Relaxed structures from a DFT study of these cases:
- MoF6 adsorbed on bare NiSi(010), in the setting Pnma, whose b is the shortest axis
- the reaction MoF6 → MoF5* + F* on bare NiSi(010), in the setting Pnma, whose b is the shortest axis

They can include metastable forms and reference structures, such as a clean host or a free molecule. Learned potentials proposed many of the starting structures, and made any amorphous part.

A slab (F6MoNi40Si40, net moment 1.5 μB), relaxed in r2SCAN+rVV10 with the first 32 atoms held:
87
Lattice="10.1792 0 0 0 11.0949 0 0 0 25" pbc="T T F"
Si 4.181 0.468 6
Si 9.271 0.468 6
Si 1.636 2.305 6
Si 6.726 2.305 6
Ni 5.048 3.819 6
Ni 10.138 3.819 6
Ni 2.504 4.502 6
Ni 7.593 4.502 6
Si 4.181 6.016 6
Si 9.271 6.016 6
Si 1.636 7.853 6
Si 6.726 7.853 6
Ni 5.048 9.367 6
Ni 10.138 9.367 6
Ni 2.504 10.049 6
Ni 7.593 10.049 6
Ni 2.586 1.046 7.674
Ni 7.676 1.046 7.674
Ni 0.041 1.728 7.674
Ni 5.131 1.728 7.674
Si 3.453 3.242 7.674
Si 8.543 3.242 7.674
Si 0.908 5.079 7.674
Si 5.998 5.079 7.674
Ni 2.586 6.593 7.674
Ni 7.676 6.593 7.674
Ni 0.041 7.276 7.674
Ni 5.131 7.276 7.674
Si 3.453 8.79 7.674
Si 8.543 8.79 7.674
Si 0.908 10.626 7.674
Si 5.998 10.626 7.674
Si 9.259 0.435 9.318
Si 4.188 0.464 9.324
Si 6.698 2.32 9.317
Si 1.632 2.351 9.294
Ni 5.036 3.837 9.348
Ni 10.126 3.832 9.349
Ni 2.492 4.525 9.333
Si 9.259 6.022 9.345
Si 1.619 7.86 9.32
Ni 10.12 9.343 9.334
Ni 5.049 9.356 9.349
Ni 2.498 10.053 9.303
Ni 7.581 4.51 9.4
Si 4.189 6.038 9.356
Si 6.718 7.821 9.373
Ni 7.58 10.018 9.396
Ni 2.579 1.076 10.912
Ni 0.074 1.702 10.945
Ni 7.67 1.059 10.969
Ni 5.095 1.743 11.03
Si 8.567 3.168 10.97
Si 3.441 3.263 11.006
Si 5.96 5.133 11.035
Ni 2.565 6.603 10.964
Ni 0.053 7.225 11.033
Si 8.565 8.71 11.043
Si 3.451 8.792 10.985
Si 0.937 10.639 10.955
Si 5.95 10.686 10.997
Si 0.901 5.076 11.051
Ni 7.687 6.593 11.106
Ni 5.129 7.28 11.103
Ni 7.553 10.078 12.403
Si 9.319 0.357 12.521
Si 6.684 2.346 12.533
Ni 10.09 3.741 12.522
Ni 7.555 4.439 12.535
Ni 10.151 9.379 12.49
Ni 4.949 9.469 12.522
Ni 2.468 10.082 12.518
Si 1.687 2.313 12.636
Ni 4.997 3.865 12.569
Ni 2.449 4.467 12.567
Si 1.708 7.96 12.59
Si 4.1 0.503 12.662
Si 9.273 5.88 12.706
Si 4.092 5.985 12.66
Si 6.682 8.01 12.695
F 6.931 1.792 14.098
F 9.599 6.577 14.115
F 6.812 7.412 14.175
Mo 7.398 3.867 14.862
F 8.982 2.969 15.238
F 5.667 3.6 15.471
F 7.725 5.436 15.761

A slab (F6MoNi40Si40, net moment 1.5 μB), relaxed in r2SCAN+rVV10 with the first 32 atoms held:
87
Lattice="10.1792 0 0 0 11.0949 0 0 0 25" pbc="T T F"
Si 4.181 0.468 6
Si 9.271 0.468 6
Si 1.636 2.305 6
Si 6.726 2.305 6
Ni 5.048 3.819 6
Ni 10.138 3.819 6
Ni 2.504 4.502 6
Ni 7.593 4.502 6
Si 4.181 6.016 6
Si 9.271 6.016 6
Si 1.636 7.853 6
Si 6.726 7.853 6
Ni 5.048 9.367 6
Ni 10.138 9.367 6
Ni 2.504 10.049 6
Ni 7.593 10.049 6
Ni 2.586 1.046 7.674
Ni 7.676 1.046 7.674
Ni 0.041 1.728 7.674
Ni 5.131 1.728 7.674
Si 3.453 3.242 7.674
Si 8.543 3.242 7.674
Si 0.908 5.079 7.674
Si 5.998 5.079 7.674
Ni 2.586 6.593 7.674
Ni 7.676 6.593 7.674
Ni 0.041 7.276 7.674
Ni 5.131 7.276 7.674
Si 3.453 8.79 7.674
Si 8.543 8.79 7.674
Si 0.908 10.626 7.674
Si 5.998 10.626 7.674
Si 9.26 0.435 9.317
Si 4.187 0.465 9.325
Si 6.697 2.32 9.316
Si 1.634 2.351 9.294
Ni 5.035 3.837 9.347
Ni 10.126 3.831 9.349
Ni 2.493 4.524 9.333
Si 9.259 6.023 9.347
Si 1.618 7.861 9.319
Ni 10.12 9.343 9.334
Ni 5.048 9.357 9.349
Ni 2.498 10.053 9.303
Ni 7.58 4.509 9.404
Si 4.19 6.037 9.355
Si 6.718 7.822 9.372
Ni 7.58 10.018 9.396
Ni 2.579 1.078 10.914
Ni 0.076 1.702 10.943
Ni 7.671 1.058 10.966
Ni 5.093 1.745 11.032
Si 8.568 3.166 10.97
Si 3.445 3.267 11.011
Si 0.902 5.076 11.05
Si 5.956 5.134 11.036
Ni 2.565 6.602 10.959
Ni 0.053 7.223 11.038
Si 8.566 8.71 11.043
Si 3.448 8.791 10.984
Si 0.938 10.638 10.956
Si 5.951 10.687 10.996
Ni 7.686 6.594 11.105
Ni 5.128 7.281 11.101
Ni 7.555 10.081 12.4
Si 9.322 0.358 12.522
Si 6.686 2.343 12.529
Ni 10.091 3.74 12.517
Ni 7.552 4.439 12.53
Ni 10.153 9.378 12.491
Ni 4.947 9.468 12.519
Ni 2.467 10.079 12.519
Si 1.687 2.315 12.637
Ni 5.001 3.873 12.58
Ni 2.45 4.47 12.569
Si 1.71 7.954 12.595
Si 4.099 0.5 12.661
Si 9.271 5.877 12.707
Si 4.087 5.994 12.665
Si 6.683 8.014 12.69
F 6.926 1.787 14.094
F 9.588 6.562 14.124
F 6.813 7.425 14.173
Mo 7.335 3.874 14.857
F 8.917 3.002 15.287
F 5.587 3.585 15.416
F 7.617 5.451 15.755
